## amorphous InGaZnO4, Zn atom (bonded to 4 O; 3.39 Å from the defect) at an O vacancy (charge 0; the missing O was bonded to 2 Ga and 1 Zn; nearest metals Ga at 1.3 Å, Zn at 1.9 Å, Ga at 2.5 Å, Ga at 3.1 Å and Zn at 3.4 Å)
r2SCAN results
remark: not checked against measurements; a learned potential made the glass; with the core hole its sign may differ
ΔEB(Zn 1s, initial state) with respect to the pristine-film Zn average: 0.00 eV
Zn 1s BE shift (initial state only, same atom, defective minus pristine): 0.00 eV